Calculated properties

## low-density a-InGaZnO<sub>4</sub> model with ρ = 4.75 g·cm⁻³, O atom (bonded to 2 In and 1 Ga; 3.14 Å from the defect) at an O vacancy holding one H (charge +1; as H on metal; the missing O was bonded to 1 In, 1 Ga and 1 Zn; nearest metals Zn at 1.8 Å, Ga at 2.2 Å, In at 2.2 Å, Ga at 3.2 Å and Zn at 3.7 Å)
r²SCAN results
remark: not checked against measurements; a learned potential made the glass; without the cell's charged background, about 0.2 eV higher per unit of positive charge; with the core hole its sign may differ
ΔE<sub>B</sub>(O 1s, initial state) with respect to the pristine-film O average: 0.07 eV
initial-state ΔBE(O 1s) vs. the same atom without the defect: 0.18 eV

## amorphous In-Ga-Zn-O (In:Ga:Zn = 1:1:4), O atom (bonded to 1 Ga and 3 Zn; 3.41 Å from the defect) at interstitial H (charge +1; as a hydroxyl; nearest metals Zn at 2.3 Å, Ga at 2.4 Å, Ga at 2.7 Å, Zn at 2.8 Å and Zn at 3.2 Å)
r²SCAN results
remark: not checked against measurements; a learned potential made the glass; includes a lasting rearrangement of the glass; without the cell's charged background, about 0.2 eV higher per unit of positive charge; with the core hole its sign may differ
ΔE<sub>B</sub>(O 1s, initial state) with respect to the pristine-film O average: 0.15 eV
initial-state ΔBE(O 1s) vs. the same atom without the defect: 0.24 eV

## amorphous In-Ga-Zn-O (In:Ga:Zn = 5:1:3), O atom (bonded to 1 In and 2 Zn; 3.34 Å from the defect) at an O vacancy holding one H (charge -1; as H on metal; the missing O was bonded to 1 Ga and 2 Zn; nearest metals In at 1.6 Å, In at 1.8 Å, Zn at 1.9 Å, Zn at 3.5 Å and In at 3.6 Å)
r²SCAN results
remark: not checked against measurements; a learned potential made the glass; it may ionize in a larger cell; metals trap two of the electrons, and in HSE06 such forms are almost never as stable as charge +1; without the cell's charged background, about 0.2 eV higher per unit of positive charge; with the core hole its sign may differ
ΔE<sub>B</sub>(O 1s, initial state) with respect to the pristine-film O average: -0.66 eV
initial-state ΔBE(O 1s) vs. the same atom without the defect: -0.08 eV

## In-Zn-O in the amorphous phase (In:Zn at. ratio 5:1), O atom (bonded to 4 In; 2.84 Å from the defect) at interstitial H (charge +1; as a hydroxyl; nearest metals Zn at 2.6 Å, In at 2.7 Å, Zn at 2.8 Å, In at 2.9 Å and In at 3.2 Å)
r²SCAN results
remark: not checked against measurements; a learned potential made the glass; without the cell's charged background, about 0.2 eV higher per unit of positive charge; with the core hole its sign may differ
ΔE<sub>B</sub>(O 1s, initial state) with respect to the pristine-film O average: 0.58 eV
initial-state ΔBE(O 1s) vs. the same atom without the defect: 0.03 eV

## amorphous In-Ga-Zn oxide (In:Ga:Zn = 3:2:1), O atom (bonded to 3 In and 1 Zn; to 3 In without the defect; 2.90 Å from the defect) at an O vacancy (charge 0; the missing O was bonded to 3 In and 1 Ga; nearest metals In at 1.4 Å, Ga at 2.1 Å, In at 2.3 Å, In at 2.6 Å and Zn at 3.3 Å)
r²SCAN results
remark: not checked against measurements; a learned potential made the glass; it may ionize in a larger cell; with the core hole its sign may differ
ΔE<sub>B</sub>(O 1s, initial state) with respect to the pristine-film O average: 0.03 eV
initial-state ΔBE(O 1s) vs. the same atom without the defect: 0.17 eV

## amorphous In-Ga-Zn-O (In:Ga:Zn = 4:1:1), O atom (bonded to 4 In; 3.39 Å from the defect) at an O vacancy holding one H (charge +1; as H on metal; the missing O was bonded to 1 In and 2 Ga; nearest metals Ga at 1.8 Å, In at 2.3 Å, Ga at 2.7 Å, In at 3.6 Å and In at 3.6 Å)
r²SCAN results
remark: not checked against measurements; a learned potential made the glass; without the cell's charged background, about 0.2 eV higher per unit of positive charge; with the core hole its sign may differ
ΔE<sub>B</sub>(O 1s, initial state) with respect to the pristine-film O average: 0.24 eV
initial-state ΔBE(O 1s) vs. the same atom without the defect: 0.06 eV

## amorphous In-Ga-Zn-O (In:Ga:Zn = 5:1:6), O atom (bonded to 3 In and 1 Ga; 3.83 Å from the defect) at an O vacancy (charge 0; the missing O was bonded to 2 In and 2 Zn; nearest metals In at 1.4 Å, Zn at 2.2 Å, Zn at 2.6 Å, Zn at 2.6 Å and In at 2.7 Å)
r²SCAN results
remark: not checked against measurements; a learned potential made the glass; with the core hole its sign may differ
ΔE<sub>B</sub>(O 1s, initial state) with respect to the pristine-film O average: 0.21 eV
initial-state ΔBE(O 1s) vs. the same atom without the defect: 0.13 eV

## amorphous In-Ga-Zn-O (In:Ga:Zn = 2:1:1), O atom (bonded to 1 In, 1 Ga and 1 Zn; 1.60 Å from the defect) at interstitial H (charge +1; as a hydroxyl; nearest metals Zn at 2.2 Å, Ga at 2.4 Å, Zn at 2.4 Å, In at 2.6 Å and In at 2.8 Å)
r²SCAN results
remark: not checked against measurements; a learned potential made the glass; without the cell's charged background, about 0.2 eV higher per unit of positive charge; with the core hole its sign may differ
ΔE<sub>B</sub>(O 1s, initial state) with respect to the pristine-film O average: 0.33 eV
initial-state ΔBE(O 1s) vs. the same atom without the defect: 0.45 eV

## amorphous In-Ga-Zn-O (In:Ga:Zn = 1:2:1), O atom (bonded to 2 In, 1 Ga and 1 Zn; 2.96 Å from the defect) at interstitial H (charge -1; as a hydroxyl; nearest metals Ga at 2.3 Å, In at 2.4 Å, Ga at 2.6 Å, Zn at 2.6 Å and In at 2.6 Å)
r²SCAN results
remark: not checked against measurements; a learned potential made the glass; metals trap two of the electrons, and in HSE06 such forms are almost never as stable as charge +1; includes a lasting rearrangement of the glass; without the cell's charged background, about 0.2 eV higher per unit of positive charge; with the core hole its sign may differ
ΔE<sub>B</sub>(O 1s, initial state) with respect to the pristine-film O average: 0.12 eV
initial-state ΔBE(O 1s) vs. the same atom without the defect: 0.45 eV

## amorphous In-Ga-Zn oxide (In:Ga:Zn = 4:2:3), O atom (bonded to 2 In, 1 Ga and 1 Zn; 3.93 Å from the defect) at interstitial H (charge -1; as a hydroxyl; nearest metals Ga at 2.2 Å, Zn at 2.2 Å, Ga at 2.5 Å, Zn at 2.6 Å and In at 3.1 Å)
r²SCAN results
remark: not checked against measurements; a learned potential made the glass; metals trap two of the electrons, and in HSE06 such forms are almost never as stable as charge +1; includes a lasting rearrangement of the glass; without the cell's charged background, about 0.2 eV higher per unit of positive charge; with the core hole its sign may differ
ΔE<sub>B</sub>(O 1s, initial state) with respect to the pristine-film O average: 0.15 eV
initial-state ΔBE(O 1s) vs. the same atom without the defect: -0.12 eV

## amorphous In-Ga-Zn-O (In:Ga:Zn = 1:1:2), O atom (bonded to 1 In and 3 Zn; 3.73 Å from the defect) at an O vacancy (charge 0; the missing O was bonded to 1 In, 1 Ga and 2 Zn; nearest metals Ga at 1.7 Å, Zn at 1.7 Å, In at 1.8 Å, Zn at 2.3 Å and In at 3.4 Å)
r²SCAN results
remark: not checked against measurements; a learned potential made the glass; with the core hole its sign may differ
ΔE<sub>B</sub>(O 1s, initial state) with respect to the pristine-film O average: -0.31 eV
initial-state ΔBE(O 1s) vs. the same atom without the defect: -0.02 eV

## amorphous In-Ga-Zn-O (In:Ga:Zn = 1:3:2), O atom (bonded to 1 In and 2 Ga; 3.77 Å from the defect) at interstitial H (charge -1; as H on metal; nearest metals Ga at 1.6 Å, Zn at 1.8 Å, Ga at 3.0 Å, Ga at 3.3 Å and Zn at 3.4 Å)
r²SCAN results
remark: not checked against measurements; a learned potential made the glass; usually not the lowest form at this charge; without the cell's charged background, about 0.2 eV higher per unit of positive charge; with the core hole its sign may differ
ΔE<sub>B</sub>(O 1s, initial state) with respect to the pristine-film O average: -0.02 eV
initial-state ΔBE(O 1s) vs. the same atom without the defect: -0.10 eV

## amorphous In-Ga-Zn-O (In:Ga:Zn = 3:1:1), O atom (bonded to 3 In; 3.72 Å from the defect) at an O vacancy (charge +2; the missing O was bonded to 2 In and 2 Zn; nearest metals In at 2.2 Å, In at 2.3 Å, Zn at 2.4 Å, Zn at 2.8 Å and Zn at 3.0 Å)
r²SCAN results
remark: not checked against measurements; a learned potential made the glass; without the cell's charged background, about 0.2 eV higher per unit of positive charge; with the core hole its sign may differ
ΔE<sub>B</sub>(O 1s, initial state) with respect to the pristine-film O average: -0.51 eV
initial-state ΔBE(O 1s) vs. the same atom without the defect: -0.09 eV

## amorphous In-Ga-Zn-O (In:Ga:Zn = 2:1:2), O atom (bonded to 2 In and 2 Zn; 2.79 Å from the defect) at an O vacancy (charge +2; the missing O was bonded to 2 In and 2 Zn; nearest metals Zn at 1.8 Å, In at 2.3 Å, Zn at 2.9 Å, In at 2.9 Å and Zn at 3.2 Å)
r²SCAN results
remark: not checked against measurements; a learned potential made the glass; without the cell's charged background, about 0.2 eV higher per unit of positive charge; with the core hole its sign may differ
ΔE<sub>B</sub>(O 1s, initial state) with respect to the pristine-film O average: 0.13 eV
initial-state ΔBE(O 1s) vs. the same atom without the defect: -0.03 eV

## amorphous In-Ga-Zn-O (In:Ga:Zn = 2:2:1), O atom (bonded to 3 In; to 3 In and 1 Zn without the defect; 3.31 Å from the defect) at interstitial H (charge -1; as a hydroxyl; nearest metals Zn at 2.5 Å, In at 2.7 Å, Zn at 2.7 Å, In at 3.0 Å and Ga at 3.1 Å)
r²SCAN results
remark: not checked against measurements; a learned potential made the glass; metals trap two of the electrons, and in HSE06 such forms are almost never as stable as charge +1; without the cell's charged background, about 0.2 eV higher per unit of positive charge; with the core hole its sign may differ
ΔE<sub>B</sub>(O 1s, initial state) with respect to the pristine-film O average: -0.41 eV
initial-state ΔBE(O 1s) vs. the same atom without the defect: 0.16 eV

## amorphous In-Ga-Zn oxide (In:Ga:Zn = 3:1:2), O atom (bonded to 3 In and 1 Zn; 3.82 Å from the defect) at an O vacancy holding one H (charge +1; as H on metal; the missing O was bonded to 3 In and 1 Zn; nearest metals Zn at 1.8 Å, In at 2.1 Å, In at 2.5 Å, In at 2.6 Å and Zn at 3.6 Å)
r²SCAN results
remark: not checked against measurements; a learned potential made the glass; without the cell's charged background, about 0.2 eV higher per unit of positive charge; with the core hole its sign may differ
ΔE<sub>B</sub>(O 1s, initial state) with respect to the pristine-film O average: 0.31 eV
initial-state ΔBE(O 1s) vs. the same atom without the defect: 0.03 eV